Computed values

Task: estimate the transition-state theory on rev-vdW-DF2//r2SCAN+rVV10 result for tricarbonyl(trimethylenemethane)ruthenium adsorbed on a full inhibitor layer of bis(dimethylamino)dimethylsilane (bound by SiMe2(NMe2)2 → SiC6H17N2* + ½ H2; 2.0 per nm²), less one molecule per cell, on clean (110) surface of molybdenum (1.54 nm² cell, gas at 10 Pa) (remark: not checked against measurements; the adsorbed molecule has taken so much charge that it has all but reacted; the inhibitors move aside, over an unknown barrier; with estimated vibrations).
Answer: log10(θ) at adsorption-desorption equilibrium for the intact molecule, 250 °C, reactions ignored 0.0

Q: What does LDA on r2SCAN+rVV10 geometries give for a substrate-free ultrathin film of anatase-type TiO2 (parent space group I41/amd, (001) orientation, 6 cation layers) (2×2 cell, with 1 × (3 O replaced by 2 N) on each face per 57 Å² cell) (remark: not checked against measurements; these methods wrongly put other TiO2 phases below rutile)?
A: The energy relative to the bulk rutile (P42/mnm) phase and free NH3 and H2O at 0 K is 730.0 meV per cation and the parent-crystal energy referenced to the bulk P42/mnm rutile phase is -35.8 meV per cation.

Task: estimate the rev-vdW-DF2//r2SCAN+rVV10 result for the reaction [C5H7O2]* + HfI4 → I* + [C5H7O2]HfI3* at a full inhibitor layer of acetylacetone (enol) (bound by Hacac → C5H7O2* + ½ H2; 2.7 per nm²) on bare Cu(111) (1.48 nm² cell) (remark: not checked against measurements; from a constrained structure, not a true saddle; the top may be a constrained point on the way into the layer).
Answer: E_TS relative to the separated reactants -0.18 eV

Task: estimate the r2SCAN on HSE06 geometries result for hydrogen in an interstitial position in m-HfO2 (charge 0, spin 1/2, about C1 symmetry, nucleus: O with 4 Hf at 2.14 to 2.26 Å, 2.47 Å from the atom with the most spin) (remark: this charge is never the stable one; the sign means little, as η is near 1).
Answer: ¹⁷O quadrupolar coupling constant C_Q 0.67 MHz